Calculated properties

Ga5AlP5As in No. 8, biaxial ε∥ = +1%, (001) plane; LDA; calculated energy gap: 0.44 eV